compound, space group, system, functional, result
monoclinic Fe₂Co₂Ni₃Pd₃, No. 7, 2 + 2 superlattice, EAM (force field), shear modulus (VRH average) 46.67 GPa; Young's modulus (Voigt–Reuss–Hill average) 127.2 GPa; Poisson's ratio from the Hill-averaged bulk and shear moduli 0.362; aggregate compressional wave velocity V_P 4.729 km/s; S-wave velocity of the polycrystalline material 2.197 km/s; θ_D from the mean sound velocity 317.9 K
orthorhombic ordered Hf₀.₅Ti₀.₅Cr₂, No. 51, 2 + 2 superlattice, PET-OMat-S (machine-learned potential), shear modulus (VRH average) 59.78 GPa; Young's modulus (Voigt–Reuss–Hill average) 162.7 GPa; Poisson's ratio from the Hill-averaged bulk and shear moduli 0.361; aggregate compressional wave velocity V_P 5.678 km/s; S-wave velocity of the polycrystalline material 2.651 km/s; θ_D from the mean sound velocity 367.6 K
orthorhombic La₂Y₂GePTe₂, No. 65, 1 + 1 superlattice, PET-MAD-S 1.6 (machine-learned potential), shear modulus (VRH average) 35.74 GPa; Young's modulus (Voigt–Reuss–Hill average) 89.31 GPa; ω_max(Γ) of the simulation cell 231.9 1/cm; Poisson's ratio from the Hill-averaged bulk and shear moduli 0.249; aggregate compressional wave velocity V_P 4.327 km/s; S-wave velocity of the polycrystalline material 2.501 km/s
hexagonal BaMg₃Ag₂, No. 191, -, PET-OMat-S (machine-learned potential), shear modulus (VRH average) 16.01 GPa; Young's modulus (Voigt–Reuss–Hill average) 41.84 GPa; elastic stiffness coefficient c11 51.89 GPa; elastic stiffness coefficient c12 24.73 GPa; elastic stiffness coefficient c13 27.16 GPa; elastic stiffness coefficient c33 66.03 GPa
SrCuP, P-6m2, -, HSE06, shear modulus (VRH average) 47.93 GPa; Young's modulus (Voigt–Reuss–Hill average) 116.3 GPa; elastic stiffness coefficient c11 160.1 GPa; elastic stiffness coefficient c12 39.26 GPa; elastic stiffness coefficient c13 24.13 GPa; elastic stiffness coefficient c33 121.8 GPa
tetragonal CoAlGe, No. 129, -, PET-OMat-S (machine-learned potential), shear modulus (VRH average) 61.43 GPa; Young's modulus (Voigt–Reuss–Hill average) 157.4 GPa; elastic stiffness coefficient c11 190.7 GPa; elastic stiffness coefficient c12 52.79 GPa; elastic stiffness coefficient c13 88.33 GPa; elastic stiffness coefficient c33 271.9 GPa
Sr2CeZrN4, P2/c, 2 + 2 superlattice, PET-OMat-S+D3(BJ) (machine-learned potential), shear modulus (VRH average) 78.56 GPa; Young's modulus (Voigt–Reuss–Hill average) 197.5 GPa; Poisson's ratio from the Hill-averaged bulk and shear moduli 0.257; aggregate compressional wave velocity V_P 6.245 km/s; S-wave velocity of the polycrystalline material 3.573 km/s; θ_D from the mean sound velocity 473.0 K
BaSrMg2O8, C2, 1 + 1 superlattice, MACE-MPA-0 (machine-learned potential), shear modulus (VRH average) 31.38 GPa; Young's modulus (Voigt–Reuss–Hill average) 83.80 GPa; Poisson's ratio from the Hill-averaged bulk and shear moduli 0.335; aggregate compressional wave velocity V_P 5.530 km/s; S-wave velocity of the polycrystalline material 2.754 km/s; θ_D from the mean sound velocity 387.1 K